| Formula | Case | Functional | Remark | Result |
|---|---|---|---|---|
| wurtzite ZnO with Sc on 12.5% of the cation sites and compensating vacancies on 6.25% of the cation sites | stress-free, one quasi-random Zn39Sc6O48 cell, uniform polarization reversal through the layered hexagonal structure | r2SCAN+rVV10 | - | ferroelectric polarization P_s along c, half of the total reversal 2P_s 68.0 μC cm⁻²; average displacement of the anions with respect to the cations 0.998 Å; average dynamical charge per anion along the switching path -2.01 e |
| wurtzite AlN doped with O (6.25% of anion sites), charge-compensated by cation vacancies (2.08% of cation sites) | (0001) film at -3% biaxial strain, Al47N45O3 cell, uniform polarization reversal through the layered hexagonal structure | DFT-PBEsol | - | ferroelectric polarization P_s along c, half of the total reversal 2P_s 144.7 μC cm⁻² |
| Mg-substituted wurtzite BeO (4.17% cation-site substitution) | stress-free, one quasi-random Be46Mg2O48 cell, uniform polarization reversal through the layered hexagonal structure | DFT-PBEsol | - | ferroelectric polarization P_s along c, half of the total reversal 2P_s 120.9 μC cm⁻² |
| wurtzite Al₀.₇₅Sc₀.₂₅N doped with O (6.25% of anion sites), charge-compensated by cation vacancies (2.08% of cation sites) | (0001) film at -1% biaxial strain, one quasi-random Al35Sc12N45O3 cell, uniform polarization reversal through the layered hexagonal structure | r2SCAN+rVV10 | - | ferroelectric polarization P_s along c, half of the total reversal 2P_s 118.3 μC cm⁻²; average displacement of the anions with respect to the cations 1.132 Å; average dynamical charge per anion along the switching path -2.90 e |
| Zn₀.₆₇Mg₀.₃₃O (wurtzite), La content 8.33% of cation sites, compensating cation vacancies 4.17% of cation sites | stress-free, one quasi-random Zn26Mg16La4O48 cell, uniform polarization reversal through the layered hexagonal structure | DFT-r2SCAN | not checked against measurements; includes an atom's hop to another site | ferroelectric polarization P_s along c, half of the total reversal 2P_s 80.7 μC cm⁻² |
| noncentrosymmetric orthorhombic Pca2₁ polymorph of Hf₀.₅Zr₀.₅O₂ | (101) film at +1% biaxial strain, one quasi-random Hf16Zr16O64 cell, uniform polarization reversal with the polar and spacer layers swapping roles | DFT-PBEsol | not checked against measurements | ferroelectric polarization P_s along c, half of the total reversal 2P_s 52.0 μC cm⁻² |